{"compound": "V2Al3", "space_group": "C2/m", "method": "HISS", "density of states within about 0.4 eV of the Fermi level [states/eV per atom]": 0.239}
{"compound": "AsBNb2", "space_group": "P63/mmc", "method": "DFT-PBEsol", "remark": "without LO-TO splitting", "highest zone-center phonon [cm⁻¹]": 622}
{"compound": "Bi2CaS4", "space_group": "R-3m", "system": "2D sheet, 2 layers", "method": "vdW-DF2", "cleavage energy [J/m²]": 0.25}
{"compound": "ordered RbAlSe1.5S0.5", "space_group": "Pm", "method": "DFT-HSE06", "mean distance from S to its 2 nearest neighbours [Å]": 2.251, "mean distance from Se to its 2 nearest neighbours [Å]": 2.387}
{"compound": "As2In5NP2", "space_group": "Cm", "method": "DFT-PBEsol", "bulk modulus [GPa]": 69}
{"compound": "BaSrIn", "space_group": "F-43m", "system": "(110) surface, 14.4 Å film", "method": "DFT-PBEsol", "density of states within about 0.2 eV of the Fermi level [states/eV per atom]": 1.410}
{"compound": "K2LiBO3", "space_group": "C2", "system": "Hg substituting for B, 1 in 4", "method": "DD-r2SCANH", "remark": "doubtful", "theoretical widest gap near the Fermi level [eV]": 4.936}
{"compound": "HfZr2Pt3Al3", "space_group": "Amm2", "method": "DFT-PBEsol", "formation energy [eV per atom]": -1.06}
{"compound": "IrLaPRhSn", "space_group": "P4/nmm", "system": "neutral V_La center, 30-atom cell", "method": "DFT-HSE06", "density of states within about 0.4 eV of the Fermi level [states/eV per atom]": 0.368}
{"compound": "AsSSi", "space_group": "P-1", "method": "PBE0-1/3", "theoretical band gap [eV]": 3.26}
{"compound": "S2Te3Y6Zn", "space_group": "C2/m", "system": "Cl_S center, 1 in 6", "method": "DFT-r2SCAN", "density of states within about 0.4 eV of the Fermi level [states/eV per atom]": 0.399}
{"compound": "ordered In0.8Ga0.2Te", "space_group": "Immm", "method": "PET-MAD-S 1.6 (machine-learned potential)", "bulk modulus [GPa]": 40}